Simulation summary

With r²SCAN, we obtain for an O atom (bonded to 1 In, 1 Ga and 1 Zn at 1.79 to 2.09 Å) in non-crystalline InGaZnO<sub>4</sub> (quenched structure 1, no defects) (remark: such values missed their lab check; a learned potential made the glass) a C_Q (e²qQ/h) of ¹⁷O of 4.95 MHz and an EFG tensor asymmetry of 0.84.